Computed values

compound; case; method; remark; result
Al2O3 on arsenic-terminated (001) In0.5Ga0.5As; mean line of the regular In atoms inside the In0.5Ga0.5As in a stack; PBEsol ΔSCF on HSE06 geometries; "one small model of the interface; the alloy is an ordered stand-in"; In 3d ΔBE, solid (vs. In0.5Ga0.5As VBM) minus InCl3 gas (vs. vacuum level) -9.01 eV
amorphous Al2O3 on amorphous InGaZn4O7; mean line of the regular In atoms inside the amorphous InGaZn4O7 in a stack; r²SCAN ΔSCF on HSE06 geometries; one small model of the interface; In 3d BE shift with respect to InCl3 vapour (energy zero: a-InGaZn4O7 valence band maximum for the solid, vacuum level for the vapour) -10.08 eV
a-HfO2-coated a-InGaZnO4; mean line of the regular In atoms inside the amorphous InGaZnO4 in a stack; r²SCAN ΔSCF on HSE06 geometries; one small model of the interface; In 3d BE shift with respect to InCl3 vapour (energy zero: a-InGaZnO4 valence band maximum for the solid, vacuum level for the vapour) -10.46 eV
HfO2 on indium-terminated (001) InAs; mean line of the regular In atoms inside the InAs in a stack; HSE06 ΔSCF; one small model of the interface; In 3d ΔBE, solid (vs. InAs VBM) minus InCl3 gas (vs. vacuum level) -9.49 eV